First-principles data

Sr$_{10}$Ca$_2$Ga$_4$Al$_{10}$O$_{32}$Te (I-4) | r2SCAN | volume 16.1 Å³/atom
Hg3Nb13N12 (P-6m2) | r2SCAN | volume 12.4 Å³/atom
CaO2 (C2/c) | HSE06 | volume 12.7 Å³/atom
NiZr8As4Te8 (R3m) | r2SCAN | volume 26.5 Å³/atom